Calculated properties

We ran r²SCAN+rVV10 on C16H11F3O (P-1) and found that its formation energy is -0.2 eV atom⁻¹.